First-principles data

Compound	Space group	System	Functional	Remark	Result
ordered TiSi0.5Ge0.5	Pmma, orthorhombic	+4.5% (100) biaxial strain, out-of-plane dimension fixed	PBEsol	-	density of electronic states g(E) within roughly 0.2 eV on either side of the Fermi level 0.468 states/eV per atom; energy difference ΔE with respect to the unstrained lattice 39.07 meV atom⁻¹; average in-plane normal stress (+ tensile, − compressive) 8.325 GPa
Cr3GaB4	Pmmm	-	LDA	-	density of electronic states g(E) within roughly 0.2 eV on either side of the Fermi level 0.570 states/eV per atom
MgInP2C2	Pmm2, orthorhombic	-	PBE	doubtful	density of electronic states g(E) within roughly 0.2 eV on either side of the Fermi level 0.288 states/eV per atom
Cd3BN3	P4/mmm	on the lattice of Mn3BN3	r2SCAN	-	density of electronic states g(E) within roughly 0.2 eV on either side of the Fermi level 0.088 states/eV per atom
InBP2	R3m, rhombohedral	-	PBEsol+D3(BJ)	-	density of electronic states g(E) within roughly 0.2 eV on either side of the Fermi level 0.147 states/eV per atom
IrNi3Si2	P-3m1, trigonal	-	SCAN	-	density of electronic states g(E) within roughly 0.2 eV on either side of the Fermi level 0.379 states/eV per atom
ZrAl	P4/mmm, tetragonal	+1.6% [001] uniaxial strain	vdW-DF-C09	-	density of electronic states g(E) within roughly 0.2 eV on either side of the Fermi level 0.757 states/eV per atom; mean magnitude of the group velocity on the Fermi surface 4.884 10⁵ m/s; energy difference ΔE with respect to the unstrained lattice 1.352 meV atom⁻¹; uniaxial stress σ (positive in tension) 1.373 GPa
ordered W0.25Mo0.75N	P-6m2, hexagonal	shear strain of +3.38% between the [11-20] and [1-100] directions	r2SCAN	-	density of electronic states g(E) within roughly 0.2 eV on either side of the Fermi level 0.345 states/eV per atom
TiBiAl2O6	R32, rhombohedral	-	PBE	-	density of electronic states g(E) within roughly 0.2 eV on either side of the Fermi level 0.312 states/eV per atom; spin polarization around the Fermi energy 99.87 %; maximum local spin moment 0.938 Bohr magnetons
NbMoRu6	P4/mmm, tetragonal	+2% (001) biaxial strain	LAK	-	density of electronic states g(E) within roughly 0.2 eV on either side of the Fermi level 1.006 states/eV per atom
Ag3Au	Cmmm	on the lattice of Ag3In	PBE	-	density of electronic states g(E) within roughly 0.2 eV on either side of the Fermi level 0.286 states/eV per atom
θ-CuGa2	P4/mmm, tetragonal	+4.5% (001) biaxial strain	PBEsol	-	density of electronic states g(E) within roughly 0.2 eV on either side of the Fermi level 0.313 states/eV per atom; average in-plane normal stress (+ tensile, − compressive) 5.157 GPa
ordered Ta0.5Nb0.5P	Pmm2, orthorhombic	-1% [100] uniaxial strain	r2SCAN	-	density of electronic states g(E) within roughly 0.2 eV on either side of the Fermi level 0.152 states/eV per atom
beta-MgPd3	Pm-3m	-	SCAN	-	density of electronic states g(E) within roughly 0.2 eV on either side of the Fermi level 0.897 states/eV per atom; mean magnitude of the group velocity on the Fermi surface 3.317 10⁵ m/s
LiLaCdSb2	Pmmm, orthorhombic	at p = 5 GPa	r2SCAN	-	density of electronic states g(E) within roughly 0.2 eV on either side of the Fermi level 0.336 states/eV per atom
TaMoTe4	-	sheet, +3% biaxial strain in its plane	PBEsol	-	density of electronic states g(E) within roughly 0.2 eV on either side of the Fermi level 0.744 states/eV per atom
ordered HgS0.5Se0.5	R-3m, rhombohedral	-	PBEsol	-	density of electronic states g(E) within roughly 0.2 eV on either side of the Fermi level 0.443 states/eV per atom; mean magnitude of the group velocity on the Fermi surface 5.913 10⁵ m/s; arithmetic mean of the Voigt and Reuss shear moduli 27.10 GPa; aggregate Young's modulus Y (VRH) 73.65 GPa; elastic stiffness coefficient c33 113.8 GPa; elastic stiffness coefficient c44 34.09 GPa
BiRuFe2O6	R3	-	PBEsol	doubtful	density of electronic states g(E) within roughly 0.2 eV on either side of the Fermi level 0.537 states/eV per atom; spin polarization around the Fermi energy -81.07 %; maximum local spin moment 3.552 Bohr magnetons
CoPt3GeSi3	Pm, monoclinic	-1% (010) biaxial strain	vdW-DF-cx	-	density of electronic states g(E) within roughly 0.2 eV on either side of the Fermi level 0.281 states/eV per atom; energy difference ΔE with respect to the unstrained lattice 2.133 meV atom⁻¹; average in-plane normal stress (+ tensile, − compressive) -2.222 GPa
Tl	P63/mmc	+1% biaxial strain in the (0001) plane, other dimensions held	PBE	-	density of electronic states g(E) within roughly 0.2 eV on either side of the Fermi level 0.458 states/eV per atom; mean magnitude of the group velocity on the Fermi surface 10.26 10⁵ m/s; energy difference ΔE with respect to the unstrained lattice 0.954 meV atom⁻¹; average in-plane normal stress (+ tensile, − compressive) 0.547 GPa
MnAu	R-3m	-	PBE	not the ground state; doubtful	density of electronic states g(E) within roughly 0.2 eV on either side of the Fermi level 0.310 states/eV per atom; spin polarization around the Fermi energy 0.26 %
YC2	P6/mmm, hexagonal	same cell size and shape as YB2	rSCAN	-	density of electronic states g(E) within roughly 0.2 eV on either side of the Fermi level 0.416 states/eV per atom
TiSnS2Se2	-	two-dimensional crystal	PBE	-	density of electronic states g(E) within roughly 0.2 eV on either side of the Fermi level 0.185 states/eV per atom
ordered W0.5Mo0.5O3	P4/mmm, tetragonal	-	PBE	-	density of electronic states g(E) within roughly 0.2 eV on either side of the Fermi level 0.109 states/eV per atom
HfVNb2N4	Pmm2, orthorhombic	same cell size and shape as HfTiNb2N4	optB88-vdW	-	density of electronic states g(E) within roughly 0.2 eV on either side of the Fermi level 0.440 states/eV per atom
Ru3Si	Fm-3m	on the lattice of Fe3Si	PBE	-	density of electronic states g(E) within roughly 0.2 eV on either side of the Fermi level 1.350 states/eV per atom; mean magnitude of the group velocity on the Fermi surface 2.492 10⁵ m/s
CoNiB	Fmmm	-	PBEsol	-	density of electronic states g(E) within roughly 0.2 eV on either side of the Fermi level 0.799 states/eV per atom; spin polarization around the Fermi energy -16.25 %; maximum local spin moment 0.577 Bohr magnetons
VS2	-	sheet, +0.75% uniaxial strain in its plane, at right angles to a shortest lattice vector	r2SCAN	-	density of electronic states g(E) within roughly 0.2 eV on either side of the Fermi level 0.784 states/eV per atom; energy difference ΔE with respect to the unstrained lattice 0.538 meV atom⁻¹; uniaxial stress as force per unit width (positive for tension) 0.709 N/m
BaCaAu2Si2	Pmm2, orthorhombic	-4.5% [001] uniaxial strain, lateral dimensions fixed	PBE	-	density of electronic states g(E) within roughly 0.2 eV on either side of the Fermi level 0.534 states/eV per atom
Cu3Au-type PtNi3	-	-	PBEsol	-	density of electronic states g(E) within roughly 0.2 eV on either side of the Fermi level 1.628 states/eV per atom; spin polarization around the Fermi energy -64.36 %; arithmetic mean of the Voigt and Reuss shear moduli 102.4 GPa; aggregate Young's modulus Y (VRH) 268.4 GPa; elastic stiffness coefficient c11 319.9 GPa; elastic stiffness coefficient c12 194.3 GPa
Sb3InO4Se2	Amm2, orthorhombic	at p = 8 GPa	LAK	-	density of electronic states g(E) within roughly 0.2 eV on either side of the Fermi level 0.036 states/eV per atom
Hf2Si3C4Ge	R3m	+3% biaxial strain in the (0001) plane	rev-vdW-DF2	-	density of electronic states g(E) within roughly 0.2 eV on either side of the Fermi level 0.165 states/eV per atom; energy difference ΔE with respect to the unstrained lattice 23.50 meV atom⁻¹; average in-plane normal stress (+ tensile, − compressive) 8.694 GPa